Calculated properties

rev-vdW-DF2 gives atomic H adsorbed on Mo(321) precovered with 1.2 PhEt per nm² (1.67 nm² cell, PhEt: ethylbenzene) a sum of net atomic Bader charges over the adsorbate of -0.48 e, a ΔΦ (after minus before adsorption) of 0.07 eV and a harmonic ν_max of the adsorbate of 1232 cm⁻¹.
rev-vdW-DF2 predicts that AlI3 adsorbed on (111)-oriented, Al/Sc-terminated Al3Sc after predeposition of 16.4 Al atoms per nm² (cell cross-section 1.16 nm^2) (remark: the surface itself rearranges; the layer rearranges into a lower form than its reference; an adsorbed state may be short-lived) has a sum of net atomic Bader charges over the adsorbate of -1.17 e, a ΔΦ (after minus before adsorption) of 0.30 eV and a harmonic ν_max of the adsorbate of 233 cm⁻¹.
rev-vdW-DF2 predicts that adsorbed Ta(CH3OH)(CH3O)4(NH) on ε-TaN(10-11) (N termination) (remark: some starts fell apart, so it may be short-lived) has a sum of net atomic Bader charges over the adsorbate of -1.21 e, a work function shift on adsorption at 1 adsorbate per 1.96 nm² of -1.19 eV and a harmonic ν_max of the adsorbate of 3457 cm⁻¹.
rev-vdW-DF2 predicts that RuF5 adsorbed on CsCl-type RuSi(110), Ru/Si termination, Cl precoverage 6.2 nm⁻² (cell cross-section 0.97 nm^2) (remark: the surface itself rearranges; an adsorbed state may be short-lived; the search may have missed a lower arrangement of the layer) has a sum of net atomic Bader charges over the adsorbate of -2.11 e, a ΔΦ (after minus before adsorption) of 0.77 eV and a harmonic ν_max of the adsorbate of 604 cm⁻¹.